Computed values

At the r²SCAN+rVV10 level, a bilayer of H-MoSeTe (Se-Mo-Te from the bottom) on H-MoSeTe (Te-Mo-Se from the bottom) midway between AbA BcB and AbA CaC stacking (site letters run upward through the stack, cations lowercase and anions uppercase) (remark: not checked against measurements) shows an energy relative to AbA BcB stacking of 18.26 meV per unit cell and an interlayer spacing between the facing atomic planes of 3.279 Å.